Simulation summary

p(2×2) buckled-dimer model of the bare Si0.5Ge0.5(100) surface, recoil ejection of Ge from the surface, kick along the outward normal to the Ge atom, which has 2 Ge-Ge and 1 Ge-Si bonds to the surface and is outermost, 1.22 nm² cell at 0 K, one trajectory after a recoil of 7.518 eV
functional: r²SCAN molecular dynamics
potential energy change at 131.34 fs: 5.85 eV
potential energy change at 171.09 fs: 6.13 eV

bare silicon (100) with p(2×2) dimer buckling, one impact of a neutral 50 eV Ar atom, incident at 55° from the normal, on a line that passes 0.80 Å from Si at the top and 1.31 Å from Si 1.4 Å below the top, slab at 0 K, depths below the host's highest atom, negative above it
functional: r²SCAN molecular dynamics
remark: one trajectory, not a mean
potential energy change at 23.5 fs: 6.60 eV
potential energy change at 30.1 fs: 4.19 eV
potential energy change at 49 fs: 14.84 eV
potential energy change at 68.2 fs: 9.72 eV
potential energy change at 93.7 fs: 19.68 eV
potential energy change at 112.8 fs: 18.68 eV

clean (100)-oriented tungsten surface, one impact of a neutral 8 eV He atom, perpendicular impact on a slab at 0 K, lateral offsets of 0.55 Å from an uppermost W and 1.49 Å from W lying 1.5 Å below the top, depth positive below the highest host atom
functional: r²SCAN molecular dynamics
remark: one trajectory, not a mean
potential energy change at 20.4 fs: 0.93 eV
potential energy change at 24 fs: 0.49 eV
potential energy change at 27.4 fs: 0.23 eV
potential energy change at 30.9 fs: 0.13 eV
potential energy change at 34.3 fs: 0.11 eV
potential energy change at 76.1 fs: 0.36 eV

α-cristobalite SiO2(101) surface with 4.9 F atoms per nm², recoil ejection of O from the surface, PKA: O with 2 O–Si bonds to the surface, depth from topmost atom: 1.42 Å, E_PKA = 11.92 eV, direction: outward normal, cell: 1.63 nm², temperature: 0 K, one trajectory
functional: r²SCAN molecular dynamics
potential energy change at 4.61 fs: 1.92 eV
potential energy change at 10.01 fs: 5.60 eV
potential energy change at 17.61 fs: 8.39 eV
potential energy change at 26.79 fs: 9.32 eV
potential energy change at 41.49 fs: 10.19 eV
potential energy change at 62.49 fs: 10.59 eV

clean (111)-oriented platinum surface, one impact of a neutral 14.3 eV Xe atom, projectile launched 45° from the normal, aimed to miss one top-layer platinum atom by 1.61 Å and another by 1.20 Å, 0 K substrate, depths taken from the highest host atom, negative above it
functional: r²SCAN molecular dynamics
remark: one trajectory, not a mean
potential energy change at 1.3 fs: -0.07 eV
potential energy change at 16.5 fs: -0.10 eV
potential energy change at 30.6 fs: -0.12 eV
potential energy change at 44.7 fs: -0.03 eV
potential energy change at 59 fs: 0.63 eV
potential energy change at 73.9 fs: 2.41 eV

β-Si3N4(0001) with 6.0 F and 6.0 NH per nm², recoil ejection of SiF from the surface, 1.50 nm² cell, 0 K, one simulation of a 21.86 eV kick along the outward normal to the whole SiF unit, which is anchored by 3 Si-N bonds and whose Si sits 1.28 Å below the top atom
functional: r²SCAN molecular dynamics
potential energy change at 5.73 fs: 2.39 eV
potential energy change at 11.63 fs: 5.97 eV
potential energy change at 19.05 fs: 9.56 eV
potential energy change at 27.44 fs: 12.06 eV
potential energy change at 37.19 fs: 14.18 eV
potential energy change at 52.19 fs: 15.90 eV

clean m-HfO2(-111), one impact of a neutral 50 eV Ar atom, incident along the normal, aimed at a point 0.1 Å from the highest atom, which is O, on a line that passes 0.10 Å from O at the top and 1.82 Å from Hf 0.9 Å below the top, slab at 0 K, depths below the host's highest atom, negative above it
functional: r²SCAN molecular dynamics
remark: one trajectory, not a mean
potential energy change at 0.8 fs: -0.01 eV
potential energy change at 5 fs: 0.16 eV
potential energy change at 9.2 fs: 1.89 eV
potential energy change at 13.6 fs: 11.00 eV
potential energy change at 19.2 fs: 22.08 eV
potential energy change at 20.4 fs: 23.24 eV